Computed values

With hybrid DFT (HSE06), we obtain for monoclinic Pt₆Rh₂CoSc₃ (space group C2/m) (remark: doubtful) a ΔE_mix vs. P4/mmm ScRhPt₂ and P4/mmm ScCoPt₂ of -27.43 meV atom⁻¹.